DFT results

Task: estimate the HSE result for orthorhombic Li2MgCdBiSb [Pmm2].
Answer: unit-cell parameter a 4.760 Å, b-axis lattice constant 4.761 Å, unit cell dimension c 6.720 Å, density ρ 5.247 g/cc, avg. NN distance rNN 2.897 Å and shortest Bi–neighbor distance in the first coordination shell 2.909 Å

Task: estimate the r²SCAN result for tetragonal LaLu2Zn [P4mm] (with the lattice vectors of LaSc2Zn).
Answer: phonon-limited basal-plane resistivity at 300 K 66.36 μΩ cm, phonon-limited resistivity along the c axis at 300 K 138.1 μΩ cm, λe-ph 0.734 and electronic mean free path at T = 300 K 2.201 nm